Computed values

r2SCAN run on CaMg3O4 (space group Pm-3m, no. 221) finished: ΔE_f = -2.9 eV per atom
r2SCAN+rVV10 run on CsGeCl3 (space group P2_1/c, no. 14) finished: rigidity modulus = 5 GPa, E-modulus = 12 GPa